| Compound | Space group | Functional | Average QTAIM atomic volume of Li [Å^3] | Average QTAIM atomic volume of Pu [Å^3] | Average QTAIM atomic volume of F [Å^3] |
|---|---|---|---|---|---|
| tetragonal Li2PuF8 | #139 | r2SCAN+U | 3.4 | 12.9 | 14.0 |